Computed values

Q: What does HSE06 give for interstitial F in a stack of amorphous HfO2 and amorphous SiO2 between TiN(001) electrodes with 1.7 more O per nm² (2.6 Å inside the electrode from interface 1 (with the amorphous HfO2), 8.6×10¹³ per cm²) (remark: one site in one model; another form of the defect shifts it differently; only its sign was checked against measurements)?
A: The shift of the metal/oxide barrier for electrons (positive toward higher effective work function) is 0.00 eV.